First-principles data

When a Si dangling bond (backed by two C and one N) near the interface of nitrided SiO2 on 4H-SiC(11-20) (0.7 Å into the 4H-SiC from interface 1) is calculated with TASK (remark: one site in one model; shallow levels aren't counted), the most stable defect charge state at the valence-band edge of 4H-SiC is 1 e and the stable charge state at the CBM of 4H-SiC is -1 e.